DFT results

clean p(2×2)-reconstructed Si(100) surface with asymmetric dimers, band of the rock of CH3 bonded to C (mixed with the C-C stretch of CH3 bonded to C; N-C stretch of CH3 bonded to N; the 3rd highest in wavenumber of 4 such; 2 modes per cell) at the reacting site after the step Hf(NEtMe)4 → Hf(NEtMe)3* + NEtMe*, 1.2 nm² supercell by r2SCAN+rVV10 (remark: not checked against measurements; this method's intensities are noisy on Si and Ge, and weak ones by twofold or more; the product may have lower forms) → infrared intensity per cell for polarization perpendicular to the surface 17 km/mol
hydroxylated (101) face of α-cristobalite SiO2 with 4.9 OH nm⁻² present as single silanols, band of the torsion of OH bonded to Si (the higher in wavenumber of 2 such; one mode per cell) at the reacting site after the step O-H* + SiPh(OMe)3 → O-SiPh(OMe)2* + MeOH, 1.6 nm² supercell by DFT-PBEsol (remark: not checked against measurements; the product may have lower forms; rough, from few k-points) → IIR per cell (in-plane, x + y) 25 km/mol